With HSEsol, we obtain for a two-dimensional crystal of Se2Sn an electron affinity of 5.17 eV.

Calculations on a sheet of W2Se3Te (+1% biaxial strain in its plane) with HSE06 hybrid DFT (remark: doubtful) yield an electron affinity of 3.82 eV.

With DFT (PBEsol), we obtain for a two-dimensional crystal of ordered Sn0.5Ge0.5Te (remark: doubtful) an electron affinity of 3.29 eV.

Calculations on a sheet of Sn2SSe (on the lattice of Ge2SSe) with DFT (PBEsol) yield an electron affinity of 3.23 eV.

With revPBE+D3(BJ), we obtain for a two-dimensional crystal of ordered InSe0.5S0.5 (remark: doubtful) an electron affinity of 4.39 eV.

With rev-vdW-DF2, we obtain for a two-dimensional crystal of Ga3Se4Te2Tl3 (remark: doubtful) an electron affinity of 5.22 eV.

Calculations on a two-dimensional crystal of MnPS3 (in the MnPSe3 lattice) with DFT (PBEsol) yield an electron affinity of 5.29 eV.

With DFT (PBE), we obtain for a two-dimensional crystal of CrPSe4 an electron affinity of 5.03 eV.

With DFT-LDA, we obtain for a two-dimensional crystal of ordered Hf0.75Ti0.25S0.25Se1.75 an electron affinity of 5.51 eV.

With r2SCAN+rVV10, we obtain for a two-dimensional crystal of Fe2PSbSe6 (remark: doubtful) an electron affinity of 4.01 eV.

Calculations on a sheet of ZrNCl (-1.2% biaxial strain in its plane) with revPBE yield an electron affinity of 4.33 eV.

Calculations on a two-dimensional crystal of Bi2MnTe4 (+1.6% in-plane biaxial strain) with HSE06 hybrid DFT yield an electron affinity of 3.94 eV.